Simulation summary

Ge, Cu_Ge center, at the measured lattice, charge -2, spin 1/2, about Cs symmetry, nucleus: Ge with 1 Cu at 2.30 Å and 3 Ge at 2.43 to 2.47 Å, 3.73 Å from the atom with the most spin, mean of 2 alike
functional: HSE06
remark: probably depends on the cell's size; sensitive to the k-mesh; the isotropic part lacks core polarization
⁷³Ge Fermi contact hyperfine interaction: -21.4 MHz
anisotropic ⁷³Ge hyperfine coupling constant b (A∥ = a + 2b): -2.37 MHz